Simulation summary

CuGeZn in F-43m (on the lattice of AuZnGe) was studied in AM05, where its calculated E_gap equals 0.00 eV.